Computed values

formula  symmetry  system  functional  remark  result
Ge4S3Se  P4/mmm  -  PBEsol  without LO-TO splitting  ω_max(Γ) 225 cm^-1
indium nitride (InN)  P6̄m2  -  PBEsol  -  softest optical mode frequency at q = 0 (negative if unstable) 202.3 cm^-1
B2 RuAl  Pm3̄m  [001]–[110] shear strain: +1.5%  PET-MAD-S 1.6 (machine-learned potential)  -  ΔE vs. the undeformed cell 1.214 meV per atom; shearing stress 1.913 GPa
Hg4SSe3  R-3m  -  PET-OMat-S (machine-learned potential)  -  V/N 23.8 Å³ per atom
TmBi₂O₄Br  P4/mmm  +1.5% biaxial strain parallel to (001)  HISS  -  highest spin magnetic moment among all atomic sites 1.978 Bohr magnetons
Hf₄C₂SbP  P6̄m2  -  LDA  -  V/N 15.5 Å³ per atom
intermetallic LiZrRhSn  F4̄3m  -0.75% biaxial strain parallel to (001)  SevenNet-l3i5 (machine-learned potential)  -  ΔE vs. the undeformed cell 0.267 meV per atom; mean in-plane stress σ∥ (positive = tensile) -0.326 GPa
intermetallic BaAg₂Al  R3̄m  -  LDA  without LO-TO splitting  ω_max(Γ) 277 cm^-1
intermetallic NiCo₂Ga₃  P4/mmm  -  PET-OMat-S (machine-learned potential)  -  softest optical mode frequency at q = 0 (negative if unstable) 104.2 cm^-1
V2In2N  R-3m  -  r2SCAN  doubtful: two programs disagree under PBEsol  ρ0 × λ (∥ c) 26.79 10⁻¹⁶ Ω m²
RbCsHgTe  F-43m  -  HSE06  -  ΔEf -0.83 eV per atom
AlInO2  I4mm  +2% uniaxial strain along [110]  r²SCAN+D4  -  static relative permittivity 9.4